First-principles data

boron monoarsenide (space group F-43m), tensile axis [100], superimposed isotropic tension held at 2 GPa, remaining stresses relaxed, with the hydrostatically expanded crystal as the stress and strain reference by DFT-r2SCAN -> distance between the B-As neighbours that the load stretches most (at 0% tensile strain) 2.083 Å, distance between the B-As neighbours that the load stretches most (at 1% tensile strain) 2.087 Å, distance between the B-As neighbours that the load stretches most (at 2.5% tensile strain) 2.095 Å, distance between the B-As neighbours that the load stretches most (at 5% tensile strain) 2.109 Å, distance between the B-As neighbours that the load stretches most (at 7.5% tensile strain) 2.123 Å, distance between the B-As neighbours that the load stretches most (at 10% tensile strain) 2.140 Å